Compound & Symmetry & Functional & Result \\
\hline
orthorhombic Nb$_{4}$Ta$_{3}$B$_{4}$C$_{4}$ & Immm & r²SCAN & ρ 10.25 g cm⁻³; formation energy with respect to competing phases 14 meV atom⁻¹; cohesive energy 7.73 eV atom⁻¹; density of states at the Fermi energy 0.19 per eV per atom \\
orthorhombic ZrHfThN$_{4}$ & Cmc2$_{1}$ & r²SCAN & ρ 9.85 g cm⁻³; cohesive energy 7.18 eV atom⁻¹; density of states at the Fermi energy 0.017 per eV per atom \\
Y2MgCd3As2Se4 & Cm & r2SCAN+rVV10 & ρ 5.37 g cm⁻³; formation energy with respect to competing phases 47 meV atom⁻¹; cohesive energy 3.79 eV atom⁻¹ \\
orthorhombic SnHfLu$_{2}$S$_{6}$ & Fdd2 & r2SCAN+rVV10 & ρ 5.81 g cm⁻³; formation energy with respect to competing phases 83 meV atom⁻¹; cohesive energy 5.52 eV atom⁻¹ \\
Bi16Se3 & R-3m & optB88-vdW & ρ 8.97 g cm⁻³; formation energy with respect to competing phases 18 meV atom⁻¹; density of states at the Fermi energy 0.14 per eV per atom \\
hexagonal Cu$_{3}$Pt$_{2}$Na & P6/mmm & r²SCAN & ρ 10.87 g cm⁻³; formation energy with respect to competing phases 125 meV atom⁻¹; cohesive energy 4.13 eV atom⁻¹; density of states at the Fermi energy 0.39 per eV per atom \\
trigonal NdCs$_{4}$H$_{2}$S$_{2}$ & P$\bar{3}$m1 & r2SCAN+U+rVV10 & ρ 3.81 g cm⁻³; formation energy with respect to competing phases 61 meV atom⁻¹; density of states at the Fermi energy 0.26 per eV per atom \\
monoclinic GaBaLiN$_{2}$ & P2$_{1}$/c & r2SCAN+rVV10 & ρ 5.54 g cm⁻³; formation energy with respect to competing phases 43 meV atom⁻¹; cohesive energy 4.01 eV atom⁻¹ \\
monoclinic Ir$_{5}$Cs$_{2}$O$_{10}$ & C2/m & r²SCAN & ρ 10.10 g cm⁻³; formation energy with respect to competing phases 42 meV atom⁻¹; cohesive energy 4.85 eV atom⁻¹; density of states at the Fermi energy 0.30 per eV per atom \\
cubic MoSc$_{3}$O$_{6}$ & Ia$\bar{3}$ & r2SCAN+U & ρ 4.52 g cm⁻³; formation energy with respect to competing phases -12 meV atom⁻¹ \\
ScZrCo2Si2 & P-62m & r²SCAN & ρ 5.73 g cm⁻³; formation energy with respect to competing phases 65 meV atom⁻¹; cohesive energy 5.49 eV atom⁻¹; density of states at the Fermi energy 0.23 per eV per atom \\
monoclinic InCsSb & C2/m & r2SCAN+rVV10 & ρ 5.01 g cm⁻³; formation energy with respect to competing phases 30 meV atom⁻¹; cohesive energy 2.58 eV atom⁻¹ \\
Nd$_6$CuW$_2$O$_{13}$Cl$_5$ & P$\bar{1}$ & r2SCAN+rVV10 & ρ 7.07 g cm⁻³; formation energy with respect to competing phases 44 meV atom⁻¹ \\
K4Ti3S14 & C2/c & r2SCAN+rVV10 & ρ 2.38 g cm⁻³; formation energy with respect to competing phases 97 meV atom⁻¹; cohesive energy 4.01 eV atom⁻¹ \\
monoclinic Bi$_{14}$Ni$_{14}$Y$_{16}$CsTe$_{4}$ & Pm & r2SCAN+rVV10 & ρ 7.81 g cm⁻³; formation energy with respect to competing phases 36 meV atom⁻¹; cohesive energy 4.63 eV atom⁻¹; density of states at the Fermi energy 0.07 per eV per atom \\
rhombohedral HoTlO$_{2}$ & R$\bar{3}$m & r²SCAN & ρ 10.03 g cm⁻³; formation energy with respect to competing phases 105 meV atom⁻¹ \\